First-principles data

transition-state theory on HSE06-D3(BJ)//r²SCAN+rVV10 run on amorphous HfO2 with 6.7 OH per nm², reaction Hf(NMe2)4 → HfC8H24N4(H)* (in which the surface's O-H bond parts, with what it took from the surface in brackets; Hf(NMe2)4 = tetrakis(dimethylamido)hafnium) at a full inhibitor layer of benzoic acid (bound by PhCOOH + OH* → C7H5O2* + H2O; 5.0 per nm²), 1.19 nm² cell, gas at 10 Pa (remark: not checked against measurements; a surface atom is drawn up, over an unknown barrier; from a constrained structure, not a true saddle; one patch of a glass that a learned potential made; with estimated vibrations) finished: Arrhenius activation energy of the reaction from the adsorbed state (250 °C) = 4.13 eV, log10 of the rate constant of the reaction from the adsorbed state in s⁻¹ (250 °C) = -29.9, log10 of the reaction probability per collision (250 °C) = -42.4
r²SCAN+rVV10 run on clean TiN(100), reaction [C2H5S]* + Ru(EtCp)2 → EtCp* + [C2H5S]Ru(EtCp) (Ru(EtCp)2 = bis(ethylcyclopentadienyl)ruthenium) at a full inhibitor layer of diethyl sulfide (bound by Et2S → C2H5S* + C2H5*; 2.2 per nm²), 1.78 nm² cell (remark: an unconfirmed saddle) finished: Bader charge of the reacting Ti atom at the transition state = 1.93 e, Bader charge of the reacting S atom at the transition state = -0.52 e, Bader charge of the reacting Ru atom at the transition state = 0.72 e